Simulation summary

Within r2SCAN+rVV10, the reaction O-H* + SiMe3(NMe2) → O-SiMe3* + HNMe2 (first ligand exchange) on α-cristobalite SiO2(101) with 2.4 OSiMe3 and 2.4 OH per nm² (1.63 nm² cell) is found to have a qB(reacting O, TS) of -1.60 e, a qB(reacting H, TS) of 0.49 e, a qB(reacting Si, TS) of 2.96 e and a qB(reacting N, TS) of -1.34 e.